DFT results

According to rev-vdW-DF2, a Se-for-P substitution (Se_{P}) in monoclinic As3Nb4P [Cm, #8] (on 1 of 6 sublattice sites) has a DOS within ~0.4 eV of EF of 0.296 states/eV per atom. According to PET-OMAD-S (machine-learned potential), cubic Ga3N4Sc [Pm-3m, #221] has a volume per atom of 10.0 Å³/atom. According to EAM (force field), the (0001) surface of rhombohedral Fe3Ni2 [R-3m, #166] (8.1 Å thick layer) has a surface energy γ of 1.86 J/m2. According to PET-OMat-S (machine-learned potential), the (0001) surface of rhombohedral Sb [R-3m, #166] (7.4 Å thick layer) has a surface energy γ of 0.17 J/m2. According to SevenNet-0 (machine-learned potential), a neutral N-site vacancy (V_{N}) in spinel N4Sn3 [Fd-3m, #227] (Sn-rich environment, 28 atoms per supercell) has a ΔEf of 1.29 eV. At the revPBE level, the (11-20) surface of hexagonal Ag3In [P-6m2, #187] (9.2 Å thick layer) shows an E_vac − EF of 3.65 eV. According to PBE, the (010) surface of orthorhombic InN2Sc [Cmmm, #65] (11.5 Å thick layer) has a surface energy γ of 0.91 J/m2. At the LDA level, orthorhombic GeS3Sc2Te [Imm2, #44] shows a volume per atom of 21.2 Å³/atom.